DFT results

clean Si(001)-(2×1) surface, band of the Ge-Si stretch of SiH3 bonded to Ge (mixed with the motion of the slab's own bonds; one mode per cell) at the reacting site after the step SiH4(g) → SiH3* + H* (at neighbouring atoms of two dimers in one row (bare Si and bare Ge)), cell area 2.4 nm² by PBEsol (remark: not checked against measurements; the product may have lower forms) → infrared intensity I⊥ (per cell, field perpendicular to the surface plane) 0.0 km/mol